First-principles data

compound  space group  system  method  remark  result  measured
Cs3RbPd2Te4  No. 5  -  r2SCAN meta-GGA  doubtful  CBM effective mass 0.61 m0  -
Fe2CoGe  No. 123  biaxial ε∥ = -1%, (100) plane  r2SCAN meta-GGA  -  cell volume per atom 12.1 A^3/atom  -
Zr5Zn  No. 189  -  OFR2  -  heat of formation -0.02 eV per atom  -
lanthanum yttriate  No. 148  -  HSE06 hybrid DFT  -  theoretical band gap 5.48 eV  -
SrMoIr  P4/nmm  -  HSE12s  -  C33 64.88 GPa; C44 29.54 GPa; Poisson's ratio νH in the Hill approximation 0.317; aggregate compressional wave velocity VP 3.704 km/s; speed of sound (shear waves, polycrystal) 1.916 km/s; Debye temperature (elastic) 221.4 K  -
Nb5In  No. 189  -  r2SCAN meta-GGA  -  (ρλ)_c 8.820 10⁻¹⁶ Ω m²  -
CsKHgO2  No. 107  -  AM05  -  CBM effective mass 0.80 m0  -
CdAt2  R-3m  -  rMS-RPBEl  -  theoretical minimum direct band gap 1.756 eV  -
rock-salt AlSb  Fm-3m  -  r2SCAN meta-GGA  -  unit cell dimension a 5.726 angstrom; mass density 5.263 g/cm^3; mean nearest-neighbor separation 2.863 angstrom; average nearest-neighbor distance around Sb (CN = 6) 2.863 angstrom  AlSb (zincblende, F-43m): density 4.29 g/cm³ (300 K)
In3BP3As  Amm2  -  GFN1-xTB (tight binding)  -  cell volume per atom 22.9 A^3/atom  -
Sn3Ge2Pb  No. 119  -  rev-vdW-DF2  without LO-TO splitting  highest optical phonon frequency at Γ 197 cm^-1  -
BaPdAlSi2  I4mm  -  LAK  -  heat of formation -0.34 eV per atom  -